Calculated properties

Q: What does r2SCAN give for the Si 2p core level of Si4Ti5 (space group Pnma) (reference: silicon, in space group 227)?
A: The Fermi-referenced EB is 98.13 eV, the ΔBE is -0.66 eV, the ΔBE (initial-state contribution) is -0.36 eV and the screening contribution to the core-level shift is -0.30 eV.